formula & symmetry & case & method & result \\
\hline
(11-20)-oriented MAX-phase niobium gallium carbide surface & - & 4.7 Å slab & DFT-HSE06 & computed band gap 0.00 eV \\
(110)-oriented cubic yttrium hexaboride surface & Pm-3m & 11.5 Å slab & MACE-MPA-0 (machine-learned potential) & specific surface energy 2.13 J m⁻² \\
cubic CrIrGa2 & Fm-3m & ruthenium-for-iridium substitution, 1/8 substitution & DFT-PBEsol & lattice constant a 6.022 Å; mean dopant–neighbour distance over the 8 closest atoms 2.585 Å; ΔV_atom/V_atom -0.261 % \\
tetragonal Pd9AgSn2 & P4/mmm & - & HISS & average DOS within approximately ±0.4 eV of the Fermi level 0.421 states/eV per atom \\